[DFT-r2SCAN] monoclinic ZnAu4Sr in C2/m, No. 12: average Bader charge of Sr = 1.49 e, average Bader charge of Au = -0.49 e, average Bader charge of Zn = 0.47 e
[DFT-r2SCAN] orthorhombic ZnNi2Y2 in Immm, No. 71: average Bader charge of Y = 1.50 e, average Bader charge of Ni = -1.19 e, average Bader charge of Zn = -0.62 e